Calculations on gaseous ZrF4(CO) (name: carbonyltetrafluorozirconium) with ωB97X-D3(BJ) yield a Hirshfeld charge on Zr of 0.93 e, a Hirshfeld atomic charge of each F of -0.27 e and a Hirshfeld (stockholder) charge of bound CO of 0.16 e.
Calculations on HfCl4 adsorbed on a full inhibitor layer of pyridine (bound by pyridine → pyridine*; 2.5 per nm²) on Ru (0001), bare (A = 1.57 nm² per cell) with transition-state theory on rev-vdW-DF2//r2SCAN+rVV10 (remark: not checked against measurements; the inhibitors move aside, over an unknown barrier; with estimated vibrations) yield an Ea(molecular desorption, 250 °C) in the Arrhenius rate law of 0.94 eV, a log10 k_des (k_des in s⁻¹) for desorption of the intact molecule at 150 °C of 6.4, a log10 k_des (k_des in s⁻¹) for desorption of the intact molecule at 250 °C of 8.6 and a log10 k_des (k_des in s⁻¹) for desorption of the intact molecule at 350 °C of 10.0.
With r2SCAN+rVV10, we obtain for the P21/c monoclinic phase of HfO2 with Ti dopants occupying 6.25% of cation sites (on a (111) polar-phase template at +3% epitaxial strain, in its own energetically favored orientation, one Hf30Ti2O64 quasirandom configuration) (remark: not checked against measurements) an energy difference from the polar Pca2_1 film, E − E_film(Pca2_1) of -46.6 meV per formula unit.
With r²SCAN, we obtain for the Σ33 (714)[11-2] symmetric tilt grain boundary in bcc Mo a d_min(Mo-Mo) of 2.42 Å.
With LAK on r2SCAN+rVV10 geometries, we obtain for 2H-stacked MoSe2 (P63/mmc) in which arsenic substitutes for 2.08% of the selenium atoms (impurity density 6.7×10²⁰ cm⁻³) (ordered uncharged dopants in a bulk layered crystal, r2SCAN+rVV10-optimized lattice of the undoped material, spin-orbit effects ignored) (remark: the same calculation in HSE06 missed its lab check) a computed carrier-induced bandgap shift at matched hole density (undoped host, uniform neutralising background) of 0.002 eV.
With r2SCAN-D4//ωB97X-D3(BJ), we obtain for the exchange reaction Ni(CH2CHCH2)2(g) + Si2H6(g) → NiH(CH2CHCH2)(g) + CH2CHCH2SiH2SiH3(g) (remark: not checked against measurements) a ΔH_rxn at 298 K of 162.1 kJ/mol.
Calculations on a Ga atom (bonded to 4 O at 1.82 to 1.87 Å) in low-density a-InGaZnO4 (ρ = 5.24 g/cm³) (quenched structure 1, no defects) with r2SCAN with semicore states (remark: such values missed their lab check; a learned potential made the glass) yield a ⁷¹Ga quadrupolar coupling constant C_Q of 13.9 MHz.
With r2SCAN on r2SCAN+rVV10 geometries, we obtain for a C atom (in C2H6N; bonded to 3 H and N; one of 2 alike) of reacted Sn(NMe2)4 (split into C6H19N3Sn (with H from the slab, on Si) and C2H6N (on Si)) on Si(100)-(2×1), with one OH and one H on each dimer, and every OH on the same side of the row (coverage 0.85 per nm²) (remark: other products may be lower) a ground-state q_Bader(C) of 0.36 e, a Bader charge on core-ionised C, counting the hole's positive charge of -0.79 e, a Bader electrons gained by the adsorbate upon core-hole creation (overestimates the charge transfer) of 0.17 and a range of initial-state C 1s core-level shifts among like atoms (max − min) of 0.12 eV.
With vdW-DF2, we obtain for XeF2 adsorbed on bare θ-TaN(0001), ending in Ta (coverage 1.12 per nm², reacted: split into Xe (on Ta) and 2 × F (on Ta), 2 Xe-F bonds opened) (remark: the same calculation in r2SCAN+rVV10 missed its lab check; the surface is metastable, as it has a lower form) an E_ads for reactive adsorption from the gas phase (negative if exothermic) of -8.46 eV.
With PBE0-D3(BJ), we obtain for the gas-phase reaction Al(C2H5)2F → AlH(C2H5)F + C2H4 (remark: the same calculation in ωB97M-V missed its lab check on main-group barriers; the saddle lies below the separated products) a one-step enthalpy of activation, 298 K of 135.9 kJ/mol and an activation entropy ΔS‡ at 298 K, 1 bar, one step of -19 J/(mol K).
With B2GP-PLYP-D3(BJ)//ωB97X-D3(BJ), we obtain for the gas-phase dissociation SiH2Me → SiHMe + H (remark: not checked against measurements) a bond dissociation energy D_0 of 2.89 eV.
With B2GP-PLYP-D3(BJ)//ωB97X-D3(BJ), we obtain for the gas-phase dissociation Al(C5Me5) → Al + C5Me5 (remark: not checked against measurements) a bond dissociation energy D_0 of 3.85 eV.
Calculations on a single S adatom on clean TiN(100) with RPBE (remark: not checked against measurements; the program warned about an electronic state) yield an E_ads (vs. isolated atom, negative = bound) of -3.688 eV.
With optB88-vdW//rev-vdW-DF2, we obtain for the MoOCl3 adsorbate on a Mo/Si-terminated (110) slab of tetragonal MoSi2 (remark: the same calculation in rev-vdW-DF2 missed its lab check on binding energies) a harmonic Gibbs free energy of adsorption at 10 Pa and 200 °C of -3.01 eV, a harmonic Gibbs free energy of adsorption at 10 Pa and 300 °C of -2.69 eV and a harmonic Gibbs free energy of adsorption at 10 Pa and 400 °C of -2.38 eV.
With ωB97M-V without VV10//ωB97X-D3(BJ), we obtain for gaseous SiMeI (name: iodo(methyl)silicon) (remark: not checked against measurements) an orientationally averaged static electronic polarizability of 12.2 Å³.
Calculations on a vacancy of Al in alpha-Al2O3 (R-3c) (net spin 3 μB at charge 0 and 2 μB at charge -1) with HSE (remark: the spin is unsure; the carrier changes its orbital on the way; from an extrapolated curve; such barriers missed their lab check, and real ones can be far lower) yield a ΔEb for hole capture, q = -1 (classical, from potential energy curves along the configuration coordinate) of 0.03 eV.